DFT results

When amorphous H37Si30N23O10 at 2.432 g/cm³ is calculated with r²SCAN with HSE06's shift (remark: a learned potential made the glass; this method failed a lab check: refractive index), the n at 633 nm is 1.912.
We ran DFT-r2SCAN on amorphous Ge18Sb26Te9S47 (at.%) (remark: a learned potential made the glass) and found that its static k value is 16.9.
When amorphous Ge5Si5S45Te45 is calculated with r²SCAN+rVV10 (remark: a learned potential made the glass), the mass density ρ_m is 4.147 g cm⁻³, the E-modulus is 17.2 GPa, the average number of nearest neighbors per atom is 2.30, the mean bond distance is 2.444 Å and the formation energy relative to the pure elements is -0.0482 eV/atom.
We ran DFT-r2SCAN on amorphous Co70B30 (remark: a learned potential made the glass) and found that its mass density ρ_m is 8.079 g cm⁻³, its average number of nearest neighbors per atom is 12.0, its mean bond distance is 2.349 Å and its formation energy relative to the pure elements is -0.00995 eV/atom.
We ran DFT-r2SCAN on amorphous (ZnO)0.55(GeO2)0.3(SnO2)0.15 (remark: a learned potential made the glass) and found that its static k value is 11.6.
When amorphous As24Si13Ge11.5Te51.5 is calculated with DFT-HSE06 (remark: a learned potential made the glass), the theoretical electronic band gap ignoring tail states is 1.49 eV.
We ran r²SCAN with HSE06's shift on amorphous (Ta2O5)0.408(TiO2)0.592 (remark: a learned potential made the glass) and found that its theoretical E_g (Tauc) is 4.28 eV and its n at 633 nm is 2.222.
When amorphous W61Co39 (at.%) is calculated with DFT-r2SCAN (remark: a learned potential made the glass), the mass density ρ_m is 16.01 g cm⁻³, the average number of nearest neighbors per atom is 12.6, the mean bond distance is 2.725 Å and the formation energy relative to the pure elements is 0.323 eV/atom.
We ran r²SCAN+rVV10 on amorphous Ge14Te36Se25S25 (at.%) (remark: a learned potential made the glass) and found that its mass density ρ_m is 4.432 g cm⁻³, its E-modulus is 17.4 GPa, its average number of nearest neighbors per atom is 2.36, its mean bond distance is 2.465 Å and its formation energy relative to the pure elements is -0.0446 eV/atom.
When amorphous TiO2–SiO2–TeO2 (85 mol% TiO2, 10 mol% SiO2, 5 mol% TeO2) is calculated with r²SCAN+rVV10 (remark: a learned potential made the glass), the mass density ρ_m is 3.857 g cm⁻³, the E-modulus is 111 GPa, the average coordination number of the cations is 5.37, the mean bond distance is 1.915 Å and the formation energy relative to the pure elements is -3.14 eV/atom.
We ran r²SCAN+rVV10 on amorphous H50C45Si5 at 1.920 g/cm³ (remark: a learned potential made the glass) and found that its E-modulus is 117 GPa, its mean bond distance is 1.603 Å, its formation energy relative to the pure elements is 0.0992 eV/atom and its P is 12 GPa.
We ran r²SCAN with HSE06's shift on amorphous Ga16Ge32Se52 (at.%) (remark: a learned potential made the glass; this method failed a lab check: Tauc gap, between like materials) and found that its theoretical E_g (Tauc) is 1.02 eV.
We ran DFT-r2SCAN on amorphous (TiO2)0.85(PbO)0.15 (remark: a learned potential made the glass) and found that its static k value is 36.0.
When amorphous (Ga2O3)0.718(In2O3)0.1(WO3)0.182 is calculated with r²SCAN+rVV10 (remark: a learned potential made the glass), the mass density ρ_m is 5.710 g cm⁻³, the E-modulus is 104 GPa, the average coordination number of the cations is 4.73, the mean bond distance is 1.919 Å and the formation energy relative to the pure elements is -2.01 eV/atom.
When amorphous Sb6Te54Se40 is calculated with r²SCAN+rVV10 (remark: a learned potential made the glass), the mass density ρ_m is 5.312 g cm⁻³, the E-modulus is 17.7 GPa, the average number of nearest neighbors per atom is 2.23, the mean bond distance is 2.674 Å and the formation energy relative to the pure elements is 0.0721 eV/atom.
We ran r²SCAN+rVV10 on amorphous C95H5 (mass density 3.017 g cm⁻³) (remark: a learned potential made the glass) and found that its E-modulus is 672 GPa, its average number of nearest neighbors per atom is 3.67, its mean bond distance is 1.522 Å, its formation energy relative to the pure elements is 0.568 eV/atom and its P is 6.8 GPa.
When amorphous Ga17As50Se33 (at.%) is calculated with r²SCAN+rVV10 (remark: a learned potential made the glass), the mass density ρ_m is 4.765 g cm⁻³, the E-modulus is 31.3 GPa, the average number of nearest neighbors per atom is 3.02, the mean bond distance is 2.462 Å and the formation energy relative to the pure elements is -0.177 eV/atom.
We ran DFT-r2SCAN on amorphous Co51Fe29P20 (at.%) (remark: a learned potential made the glass) and found that its mass density ρ_m is 7.758 g cm⁻³, its average number of nearest neighbors per atom is 12.2, its mean bond distance is 2.516 Å and its formation energy relative to the pure elements is -0.129 eV/atom.
We ran r²SCAN+rVV10 on amorphous Si94Sr6 oxynitride with 70% N (remark: a learned potential made the glass) and found that its mass density ρ_m is 2.959 g cm⁻³, its E-modulus is 177 GPa, its average coordination number of the cations is 4.21, its mean bond distance is 1.826 Å and its formation energy relative to the pure elements is -1.59 eV/atom.
When amorphous Si58Al30Zr12 oxynitride with 35% N is calculated with r²SCAN with HSE06's shift (remark: a learned potential made the glass), the theoretical E_g (Tauc) is 3.89 eV and the n at 633 nm is 1.847.
When amorphous Fe30Ni30Co28Zr12 (at.%) is calculated with DFT-r2SCAN (remark: a learned potential made the glass), the mass density ρ_m is 8.191 g cm⁻³, the average number of nearest neighbors per atom is 12.5, the mean bond distance is 2.609 Å and the formation energy relative to the pure elements is -0.0414 eV/atom.
We ran r²SCAN with HSE06's shift on amorphous (PbO)0.513(Bi2O3)0.026(TeO2)0.462 (remark: a learned potential made the glass) and found that its theoretical E_g (Tauc) is 3.37 eV and its n at 633 nm is 2.209.
When amorphous Ge5As45Te30Se20 (at.%) is calculated with r²SCAN+rVV10 (remark: a learned potential made the glass), the mass density ρ_m is 4.929 g cm⁻³, the E-modulus is 16.9 GPa, the average number of nearest neighbors per atom is 2.58, the mean bond distance is 2.545 Å and the formation energy relative to the pure elements is 0.0470 eV/atom.
When amorphous Si0.86B0.14O0.19N1.16 is calculated with r²SCAN+rVV10 (remark: a learned potential made the glass), the mass density ρ_m is 2.907 g cm⁻³, the E-modulus is 222 GPa, the average coordination number of the cations is 3.90, the mean bond distance is 1.701 Å and the formation energy relative to the pure elements is -1.26 eV/atom.
When amorphous Fe55Co20B25 (at.%) is calculated with DFT-r2SCAN (remark: a learned potential made the glass), the mass density ρ_m is 7.491 g cm⁻³, the average number of nearest neighbors per atom is 12.2, the mean bond distance is 2.435 Å and the formation energy relative to the pure elements is -0.00873 eV/atom.
We ran DFT-r2SCAN on amorphous Fe56Co20B24 (at.%) (remark: a learned potential made the glass) and found that its mass density ρ_m is 7.506 g cm⁻³, its average number of nearest neighbors per atom is 12.1, its mean bond distance is 2.434 Å and its formation energy relative to the pure elements is -0.00353 eV/atom.
When amorphous (Bi2O3)0.618(Ga2O3)0.2(PbO)0.182 is calculated with r²SCAN+rVV10 (remark: a learned potential made the glass), the mass density ρ_m is 7.714 g cm⁻³, the E-modulus is 42.1 GPa, the average coordination number of the cations is 4.66, the mean bond distance is 2.202 Å and the formation energy relative to the pure elements is -1.42 eV/atom.
We ran r²SCAN+rVV10 on amorphous Se60Ge20In20 (remark: a learned potential made the glass) and found that its mass density ρ_m is 5.021 g cm⁻³, its E-modulus is 27.2 GPa, its average number of nearest neighbors per atom is 3.20, its mean bond distance is 2.571 Å and its formation energy relative to the pure elements is -0.375 eV/atom.
We ran DFT-r2SCAN on amorphous Si70Al18B12 oxynitride with 25% N (remark: a learned potential made the glass) and found that its static k value is 5.23.
When amorphous Ge16S84 (at.%) is calculated with a learned potential, the ρ_mass is 2.236 g cm⁻³, the atomic density (N) is 34.92 atoms/nm³ and the average number of nearest neighbors per atom is 2.322.
We ran DFT-r2SCAN on amorphous Fe63Nb13B24 (at.%) (remark: a learned potential made the glass) and found that its mass density ρ_m is 7.463 g cm⁻³, its mean bond distance is 2.499 Å and its formation energy relative to the pure elements is -0.00825 eV/atom.
When amorphous Si31Se26S43 (at.%) is calculated with DFT-r2SCAN (remark: a learned potential made the glass), the static k value is 5.45.